Calculated properties

Calculations on the copper magnesium mercury oxide CuMg$_{14}$HgO$_{16}$ (space group Pmmm) with r2SCAN+U yield a net magnetic moment of 0.0 μB/atom.
Calculations on ZnTe (space group F-43m) with G₀W₀@r2SCAN yield an electrons' onset of fast impact ionisation by G0W0 of 6.4 eV, a theoretical band gap by G0W0, as the ionisation rates use it of 2.54 eV, a holes' onset of fast impact ionisation by G0W0 of 11.0 eV and a lifetime of electrons 15 eV above the conduction bottom by G0W0 of 0.57 fs. Measurements on it find a band gap of 2.2 eV (cubic, 298 K).
With AMSET without the carriers' screening of phonons (r2SCAN's bands fitted to HSE06's, with spin-orbit coupling), we obtain for wurtzite-derived Zn$_2$PN$_3$ a mobility of holes at 600 K by AMSET of 10 cm²/(V s), a peak power factor with holes at 600 K by AMSET of 12.4 μW/(cm K²), a Seebeck coefficient with 10¹⁹ holes per cm³ at 600 K by AMSET of 452 μV/K, a peak figure of merit with holes at 600 K for an assumed lattice of 0.49, a mobility of holes at 600 K by AMSET along the second-best axis of 11 cm²/(V s) and a rate at which polar phonons scatter holes in the pure crystal at 600 K of 165.2 per ps.
With DFT-r2SCAN, we obtain for La$_2$Ni$_3$Ga intermetallic (space group P6$_3$/mmc) (remark: the magnetic order is undecided) a net magnetic moment of 0.0 μB/atom.
With DFT-r2SCAN, we obtain for the (111) surface of Ni3Cu (space group Pm-3m) a work function of 5.0 eV.
Calculations on Ti2Si (space group I4/mcm) with DFT-r2SCAN yield a share of the positive part of the expansion at 300 K that modes with a negative Grüneisen parameter cancel, by r2SCAN of 0.00 %, a mean linear thermal expansion at 300 K in the full quasi-harmonic approximation by r2SCAN of 7.8 10⁻⁶/K and a mismatch between 21 × 10⁻⁶/K and the mean linear thermal expansion at 300 K by r2SCAN of 13.5 10⁻⁶/K.
Calculations on the lead yttrium oxide PbY$_2$O$_2$ (space group I4/mmm) (temperature: 1200) with PET-MAD, by classical dynamics yield a mean linear thermal expansion from 300 K to 1200 K in dynamics under a universal potential of 12.9 10⁻⁶/K.
With r2SCAN+rVV10, we obtain for Nb$_3$Mo$_2$ intermetallic (space group I4/mmm) a formation energy of -0.1 eV/atom.
Calculations on strontium diazide (Sr(N$_3$)$_2$) (space group Fddd) with DFT-r2SCAN yield an electronic permittivity by r2SCAN of 2.84.
With r2SCAN, with independent particles, we obtain for Sc6Ir7Ga16 (space group Fm-3m) a film's extinction coefficient k at 365 nm of 1.75 and a film's refractive index n at 365 nm of 2.52.
With DFT-r2SCAN, we obtain for AlB2-type ytterbium disilicide a volume of 18 Å³/atom.
Calculations on Cd$_3$Te$_2$Se (space group Imm2) with r2SCAN+rVV10 yield a density of 5.73 g/cm³, an energy above competing phases of 8 meV/atom and a cohesive energy of 2.53 eV/atom.
Calculations on the neodymium aluminum oxide Nd$_3$AlO$_6$ (space group Cmc2$_1$) with HSE06+D3 (remark: 4f levels left out) yield a theoretical least direct gap of 5.85 eV.
With r2SCAN, of the electrons alone, at long wavelengths, we obtain for ordered AlSb$_{0.5}$P$_{0.5}$ (space group I$\bar{4}$2d) a birefringence of 0.003 and a refractive index of 3.011.
Calculations on MnBe2 (space group P63/mmc) with DFT-r2SCAN yield a bulk modulus of 104 GPa.
Calculations on pyrite-type GeN2 (space group Pa-3) with DFT-r2SCAN yield a lattice thermal conductivity along a at 300 K by the Boltzmann equation in r2SCAN of 77.24 W/(m K), a lattice thermal conductivity along b at 300 K by the Boltzmann equation in r2SCAN of 77.24 W/(m K), a lattice thermal conductivity along c at 300 K by the Boltzmann equation in r2SCAN of 77.24 W/(m K), a free path beyond which half of the heat is carried at 300 K by the Boltzmann equation in r2SCAN of 396.4 nm, a mean lattice thermal conductivity with one isotope of each element at 300 K by the Boltzmann equation in r2SCAN of 85.59 W/(m K) and a share of the heat-carrying phonons' scattering that is by four-phonon collisions at 300 K by the Boltzmann equation in r2SCAN of 1.7 %.
Calculations on ZnSnSbAs (space group Cc) with DFT-r2SCAN yield a formation energy of -0.2 eV/atom.
With DFT-r2SCAN, we obtain for the (120) surface of Ag2CdSiSe3S (space group Pmn21) a surface energy of 0.2 J/m2.
Calculations on the (1 1 $\bar{1}$) surface plane of zirconium tin oxide Zr$_3$SnO$_8$ (space group P2) with DFT-PBEsol yield a surface energy of 1.3 J/m2.
With DFT-r2SCAN, we obtain for a (10$\bar{1}$7)-oriented Sc$_2$GeSe surface (space group R$\bar{3}$m) a work function of 4.3 eV.
Calculations on Sn2Te2Se (space group R-3m) with the Boltzmann equation for a metal (on r2SCAN's electron-phonon coupling, with PBEsol's spin-orbit correction) yield a mean free path of electrons at 300 K in r2SCAN, with any correction for spin-orbit coupling of 2.9 nm, a phonon-limited resistivity at 300 K of 117.42 μΩ cm, a resistivity at 300 K of a square wire 8 nm wide in r2SCAN, with any correction for spin-orbit coupling of 122.7 μΩ cm, a Drude lifetime of the electrons at 300 K in r2SCAN, with any correction for spin-orbit coupling of 4.9 fs, a ratio of the highest to the lowest resistivity by direction in r2SCAN, with any correction for spin-orbit coupling of 1.70 and a phonon-limited resistivity at 300 K along the best direction in r2SCAN, with any correction for spin-orbit coupling of 101.33 μΩ cm.
Calculations on the (001) surface of HgZnTe2 (space group P-4m2) with r2SCAN+rVV10 (remark: may be polar) yield a surface energy of 1.1 J/m2.
Calculations on MgMnO$_3$ ilmenite (start: r²SCAN) with G₀W₀@r2SCAN yield a band gap by G0W0 from r2SCAN of 3.70 eV, a least direct gap within one spin by G0W0 from r2SCAN of 3.82 eV, a splitting of the conduction edge between the spins by G0W0 from r2SCAN of 0.09 eV and a splitting of the valence edge between the spins by G0W0 from r2SCAN of 0.79 eV.
With r2SCAN+rVV10, we obtain for NiAs-type magnesium selenide a shear modulus of 39 GPa and a Young's modulus of 98 GPa.
Calculations on the rhodium tantalum oxide RhTaO$_4$ (space group I4$_1$md) with r2SCANh yield a band gap by r2SCANh of 2.30 eV.
Calculations on Sr3CoN3 (space group P63/m) with DFT-r2SCAN (remark: the magnetic order is undecided) yield a largest atomic moment of 2.19 μB and a magnetisation of 0.00 T.
With r2SCAN+U, we obtain for Ba$_2$Fe$_2$As$_4$O$_{11}$ (space group I4/mcm) a volume of 16 Å³/atom.
Calculations on the niobium selenide Nb$_3$Se$_2$ (space group I4/mmm) with r2SCAN+rVV10, at 300 K with vibrations yield a volume at 300 K with vibrations by r2SCAN of 19.72 Å³ per atom.
Calculations on the (6 0 $\bar{1}$) surface plane of barium copper arsenide Ba$_3$Cu$_4$As$_4$ (space group C2/m) with DFT-r2SCAN yield a surface energy of 0.7 J/m2.
Calculations on the gadolinium molybdenum oxide Gd$_2$MoO$_6$ (space group I4$_1$/acd) with r2SCAN+U (remark: without LO-TO splitting) yield a highest zone-center phonon frequency of 916 cm-1.
With r2SCAN with the coupling to phonons, we obtain for CsCl-type CaPd (space group Pm$\bar{3}$m) a Sommerfeld coefficient γ in r2SCAN of 1.77 mJ/(mol K²).
With DD-r2SCANH with spin-orbit coupling, we obtain for LuInO3 (space group P63cm) an excess of the least direct gap over the band gap by DD-r2SCANH of 0.17 eV.